Task: estimate the r2SCAN result for the (1 1 2) face of D022 NbPd$_{3}$.
Answer: surface energy 1.94 J/m²

Q: What does r2SCAN give for the (0001) face of Al$_{7}$C$_{3}$N$_{3}$ in P6$_{3}$mc?
A: The surface energy is 1.16 J/m².

Task: estimate the r2SCAN result for the (1 0 0) face of BeAlB$_{3}$O$_{7}$ in C222$_{1}$.
Answer: surface energy 1.26 J/m²

Q: What does r2SCAN+rVV10 give for the (0 1 0) face of NaSiSe$_{2}$ in P2/c?
A: The surface energy is 0.35 J/m².

Q: What does r2SCAN give for the (01-12) surface of Cu2Al3 in P-3m1?
A: The surface energy is 1.09 J/m².

Task: estimate the r2SCAN result for the (0 0 1) face of TlV$_{8}$Se$_{14}$S$_{2}$ in P2/m.
Answer: surface energy 0.04 J/m²

Q: What does r2SCAN give for the (1 1 0) face of ScVFe$_{2}$ in Fm-3m?
A: The surface energy is 1.68 J/m².

Task: estimate the PBEsol result for the (01-11) surface of AlNbTe2 in P-3m1 (remark: perhaps lowered by a distortion).
Answer: surface energy 0.34 J/m²

Q: What does r2SCAN+rVV10 give for the (110) surface of Ta3P in I-42m?
A: The surface energy is 2.55 J/m².

Q: What does r2SCAN give for the (1 1 -2) face of Na$_{2}$As$_{7}$Te$_{12}$ in C2/m (remark: perhaps lowered by a distortion)?
A: The surface energy is 0.08 J/m².

Task: estimate the r2SCAN+rVV10 result for the (1 0 0) face of CuHgBeAlTe$_{4}$ in Pc.
Answer: surface energy 0.42 J/m²

Task: estimate the r2SCAN result for the (10-11) face of Ba$_{4}$SnO$_{6}$ in R-3c.
Answer: surface energy 0.86 J/m²

Task: estimate the r2SCAN result for the (0 1 -1) face of Bi$_{12}$RhTa$_{2}$ReO$_{28}$ in P1.
Answer: surface energy 0.54 J/m²

Q: What does r2SCAN give for the (1 0 0) face of Sr$_{5}$W$_{3}$O$_{14}$ in Aea2?
A: The surface energy is 0.93 J/m².

Q: What does r2SCAN give for the (1 1 0) face of CsCl-type CuBe?
A: The surface energy is 1.96 J/m².

Task: estimate the r2SCAN result for the (3 1 0) face of ordered Mg$_{8.5}$Zn$_{2.5}$GaSe$_{12}$ in Pm.
Answer: surface energy 0.47 J/m²

Q: What does r2SCAN give for the (10-11) surface of Hf3CoIrCuInSb2 in P3m1 (no spin) (remark: may be polar)?
A: The surface energy is 1.77 J/m².

Q: What does r2SCAN give for the (0 0 1) face of ordered Hf$_{0.5}$Zr$_{0.5}$NI$_{0.5}$Br$_{0.5}$ in P2$_{1}$/m?
A: The surface energy is 0.02 J/m².

Task: estimate the r2SCAN result for the (0 0 1) face of PdCu$_{4}$AgAu$_{6}$ in Pmmm.
Answer: surface energy 0.98 J/m²

Task: estimate the r2SCAN+rVV10 result for the (1 1 0) face of Sr$_{2}$PdHO$_{2}$ in Immm.
Answer: surface energy 0.86 J/m²

Q: What does r2SCAN give for the (0 0 1) face of LiBaPd in Pnma?
A: The surface energy is 0.56 J/m².

Task: estimate the r2SCAN result for the (1 3 1) face of ZrReN$_{3}$ in Cmcm.
Answer: surface energy 1.42 J/m²

Q: What does r2SCAN+rVV10 give for the (0 0 1) face of BiS$_{2}$ in Cmc2$_{1}$?
A: The surface energy is 0.30 J/m².

Task: estimate the r2SCAN result for the (310) surface of Co2Zn11 in I-43m.
Answer: surface energy 1.42 J/m²